First-principles data

formula & case & method & remark & ²H quadrupole coupling constant C_Q [MHz] & η (EFG) \\
\hline
amorphous-phase InGaZnO$_{4}$ & H atom (neighbours Zn at 1.63 Å (which has 3 O), Ga at 1.90 Å (4 O); nearest O at 2.46 and 2.55 Å) at interstitial H (charge -1; as H on metal; nearest metals Zn at 1.6 Å, Ga at 1.9 Å, Zn at 2.7 Å, Zn at 3.0 Å and Zn at 3.6 Å) & DFT (r2SCAN) & such values missed their lab check, which had only other elements; a learned potential made the glass; usually not the lowest form at this charge & 0.058 & 0.41 \\